## NaCl-type BaO with 1 Mg substituted for Ba per 16 formula units, zero applied stress
HSE06 on r2SCAN+rVV10 geometries results
remark: not checked against measurements
energy relative to 0.937 rock-salt BaO + 0.063 rock-salt MgO: 96.1 meV per formula unit